Within HSE, ordered AlSi0.5Ge0.5P [Cm, monoclinic] is found to have an energy of mixing from AlSiP and AlGeP in the R3m structure of 16.98 meV/atom.